Calculated properties

Q: What does DFT (r2SCAN) give for the (112) surface of MnFeN2 (I-42d)?
A: The surface energy is 1.34 J/m2.

Task: estimate the r2SCAN+U result for the (001) surface of TiV2O4 (Imma) (remark: may be polar).
Answer: surface energy 1.32 J/m2

Task: estimate the DFT (r2SCAN) result for intermetallic V3Tc3MnRu(21-31) (R-3m).
Answer: surface energy 3.11 J/m2

Task: estimate the DFT (r2SCAN) result for the (001) facet of CaCoN (calcium cobalt nitride) (P42/mmc).
Answer: surface energy 1.37 J/m2